Simulation summary

CCHCCHC adsorbed on Ru(0001)
functional: optB88-vdW//rev-vdW-DF2
remark: the same calculation in rev-vdW-DF2 missed its lab check
ΔEf [CH4(g)/H2(g) reference]: 5.20 eV

CHCO(ads) → CH(ads) + CO(ads) on Mo(321)
functional: RPBE//rev-vdW-DF2
remark: not checked against measurements
reaction energy with each species adsorbed separately: -0.04 eV

gas-phase reaction MoO2Br2 + SiH3NHSiH3 → MoO2(N(SiH3)2)Br + HBr, second reactant: a molecular model of an imide bridge; surface modeled: silicon nitride
functional: transition-state theory with Eckart tunneling on PBE0-D3(BJ)//ωB97X-D3(BJ)
remark: not checked against measurements
log₁₀ of the rate coefficient in cm³ molecule⁻¹ s⁻¹ at 100 °C in the high-pressure limit: -23.7
log₁₀ of the rate coefficient in cm³ molecule⁻¹ s⁻¹ at 200 °C in the high-pressure limit: -22.0
log₁₀ of the rate coefficient in cm³ molecule⁻¹ s⁻¹ at 300 °C in the high-pressure limit: -20.8
log₁₀ of the rate coefficient in cm³ molecule⁻¹ s⁻¹ at 400 °C in the high-pressure limit: -20.0

pristine (110) facet of W, ordered monolayer of the phosphonic acid C4H11O3P (R-PO(OH)2 → RPO3* + H2, R = butyl), 3.54 molecules per nm², 1 per cell
functional: optB88-vdW on rev-vdW-DF2 geometries
remark: not checked against measurements
ΔE_rxn per molecule (vs uncoated surface + gas, negative if favourable): -3.85 eV